Simulation summary

crystal	system	functional	remark	O-H stretching frequency in the harmonic approximation [cm^-1]	O-H bond length [angstrom]	Bader charge of H [e]
H interstitial defect in amorphous InGaZnO4, cooling rate = 270 K/ps	in charge state +1, bonded as H–O(Ga)2(In) with O–Ga 1.93, 2.05 Å and O–In 2.57 Å, next O 2.33 Å from H	r2SCAN meta-GGA	a learned potential made the glass; this method's wavenumbers just missed their lab check	3484	0.982	0.62